Simulation summary

Crystal  Symmetry  Method  Highest polar longitudinal frequency [cm-1]
BiMnSbO6  P-31c  r2SCAN+U and PBEsol+U  669